Computed values

We ran DFT-HSE06 on monoclinic Pt$_{4}$Rb$_{2}$SeS$_{5}$ [Cm, #8] and found that its calculated energy gap is 2.11 eV.

When Sr substituting for K in K2TiO3 [Cmcm] (1 in 12) is calculated with r²SCAN+D3(BJ)-ATM, the total spin magnetic moment of the cell is 1 μ_B and the largest on-site spin moment is 0.470 μ_B.

When Hf substituting for Zr in ZrNi3Ge2 [P63/mmc] (1 in 6) is calculated with DFT-r2SCAN, the DOS within ~0.4 eV of E$_{F}$ is 0.596 states/eV per atom.

When the (110) face of tetragonal HfFr$_{4}$Te$_{4}$ [I$\bar{4}$2m, #121] (10.9-Å-thick slab) is calculated with DFT-PBEsol, the calculated lowest direct band-gap energy E$_{dir}$ is 2.054 eV.